Computed values

r²SCAN+rVV10 predicts that trigonal C6H6Br2 in P3221 has a calculated band gap of 2.2 eV. DFT-HSE06 predicts that cubic NaSrCmWO6 in F-43m has a calculated band gap of 4.1 eV. DFT-HSE06 predicts that NaTlSr2Cl6 in R3 has a calculated band gap of 5.3 eV. DFT-r2SCAN predicts that rhombohedral Ce3N8NdSm4 in R-3m (remark: 4f levels left out) has a calculated band gap of 0.0 eV. DFT-HSE06 gives Cs2ScF5 in P4/mmm a calculated band gap of 8.3 eV. r²SCAN+U gives monoclinic vanadyl difluoride in P2 a calculated band gap of 2.0 eV. DFT-r2SCAN gives tetragonal Ag3La2Sc in P4/mmm a calculated band gap of 0.0 eV. DFT-r2SCAN predicts that orthorhombic Cu2GeSSe2 in Cmc21 has a calculated band gap of 0.3 eV. DFT-HSE06 gives trigonal Ba3Ge2MnO8 in P-3m1 a calculated band gap of 4.4 eV. DFT-HSE06 predicts that monoclinic Br4Cl2Tl2V in C2/m has a calculated band gap of 1.8 eV. DFT-HSE06 gives cubic F6Hg2Mg2O in Fd-3m a calculated band gap of 2.9 eV. DFT-HSE06 predicts that orthorhombic Mn2NbO8Zr in Cmmm has a calculated band gap of 0.0 eV. DFT-HSE06 gives ZnGe2F6 in C2/c a calculated band gap of 5.5 eV. DFT-HSE06 predicts that CaLa2PtO6 in P21/c has a calculated band gap of 4.1 eV. DFT-HSE06 gives monoclinic C2O6SbTl in C2/c a calculated band gap of 4.4 eV. DFT-HSE06 predicts that cubic NbO6Rb2Ta in Fm-3m has a calculated band gap of 3.0 eV.